First-principles data

monoclinic Nb<sub>6</sub>C<sub>5</sub>, silver incorporated on the niobium sublattice (AgNb) (site 2 of 2), 1 in 18 / PBEsol / DOS near E<sub>F</sub> (about ±0.4 eV): 0.316 states/eV per atom
Zr<sub>3</sub>CoSi<sub>2</sub> (space group Pnma) / HSEsol / DOS near E<sub>F</sub> (about ±0.4 eV): 0.473 states/eV per atom
Ag<sub>7</sub>Cu (space group I4/mmm), neutral oxygen interstitial defect (O<sub>i</sub>), 32-atom cell / PBEsol / DOS near E<sub>F</sub> (about ±0.4 eV): 0.278 states/eV per atom
Ba<sub>3</sub>Zn<sub>4</sub>Si<sub>4</sub> (space group C2/m), aluminum incorporated on the zinc sublattice (AlZn) (4-fold site), 1 in 12 / vdW-DF-cx / DOS near E<sub>F</sub> (about ±0.4 eV): 0.352 states/eV per atom
TiNbPdZn (space group P4mm), neutral zinc on the niobium site (ZnNb), 32-atom cell / HSE06 / DOS near E<sub>F</sub> (about ±0.4 eV): 0.487 states/eV per atom
PtNi<sub>6</sub>Ge (space group P-6m2), neutral platinum on the nickel site (PtNi) (site 1 of 2), 24-atom cell / HSE06 (remark: doubtful: the cells may be in different spin or electronic states, so their differences needn't come from the stated change) / DOS near E<sub>F</sub> (about ±0.4 eV): 0.330 states/eV per atom / spin polarization near E<sub>F</sub>: -24.45 % / net spin magnetisation per cell: 13.22 μ_B / largest local magnetic moment (spin contribution): 0.854 μ_B
Sc<sub>4</sub>Ir<sub>2</sub>Au (space group R-3m), cadmium incorporated on the gold sublattice (CdAu), 1 in 4 / r2SCAN+SOC / DOS near E<sub>F</sub> (about ±0.4 eV): 0.530 states/eV per atom
La<sub>5</sub>Cu<sub>2</sub>Bi (space group I4/mcm), lead incorporated on the bismuth sublattice (PbBi), 1 in 4 / PBEsol / DOS near E<sub>F</sub> (about ±0.4 eV): 1.273 states/eV per atom
FeCo3Ni12 (space group Amm2) / r2SCAN / DOS near E<sub>F</sub> (about ±0.4 eV): 0.937 states/eV per atom / spin polarization near E<sub>F</sub>: -72.17 % / largest local magnetic moment (spin contribution): 3.176 μ_B / alloy formation enthalpy from the I4/mmm parent compounds CoNi<sub>3</sub> and FeNi<sub>3</sub>: 1.185 meV/atom
SrCa<sub>2</sub>Cu<sub>2</sub> (space group P4/mbm), yttrium incorporated on the strontium sublattice (YSr), 1 in 6 / r2SCAN+SOC / DOS near E<sub>F</sub> (about ±0.4 eV): 0.675 states/eV per atom
Y2HfIr3 (space group P4/mmm), Pt substituting for Ir (12-fold site), 1 in 27 / OFR2 (remark: doubtful) / DOS near E<sub>F</sub> (about ±0.4 eV): 0.451 states/eV per atom
Ca<sub>3</sub>Pd<sub>4</sub>Bi<sub>2</sub> (space group C2/m), neutral palladium vacancy (VPd) (10-fold site), 36-atom cell / HSE06 / DOS near E<sub>F</sub> (about ±0.4 eV): 0.248 states/eV per atom
Sc<sub>4</sub>Ge<sub>3</sub> (space group I-43d) / SCAN+rVV10 / DOS near E<sub>F</sub> (about ±0.4 eV): 0.480 states/eV per atom
MnZnFe<sub>4</sub>O<sub>8</sub> (space group F-43m), neutral manganese on the iron site (MnFe), 28-atom cell / PBEsol / DOS near E<sub>F</sub> (about ±0.4 eV): 0.617 states/eV per atom / spin polarization near E<sub>F</sub>: -84.36 % / net spin magnetisation per cell: 19 μ_B / largest local magnetic moment (spin contribution): 3.596 μ_B
LaIrO<sub>4</sub> (space group P2<sub>1</sub>/c), ruthenium incorporated on the iridium sublattice (RuIr), 1 in 4 / PBEsol / DOS near E<sub>F</sub> (about ±0.4 eV): 0.596 states/eV per atom / spin polarization near E<sub>F</sub>: -5.30 % / net spin magnetisation per cell: 0.762 μ_B / largest local magnetic moment (spin contribution): 0.687 μ_B
ZrRh6Ge4 (space group P-6m2) / LDA / DOS near E<sub>F</sub> (about ±0.4 eV): 0.465 states/eV per atom